DFT results

Zr₂CuGa₈ (P4/mmm, tetragonal)
functional: r²SCAN
enthalpy of formation: -0.34 eV/atom

DyNi₄B₄ (P4₂/nmc, tetragonal)
functional: PBE
enthalpy of formation: -0.45 eV/atom

K₃LiPb₂O₆ (C2/m, monoclinic)
functional: r2SCAN+rVV10
enthalpy of formation: -1.51 eV/atom

BaCu₂Te₂ (I4/mmm, tetragonal)
functional: r²SCAN
enthalpy of formation: -0.81 eV/atom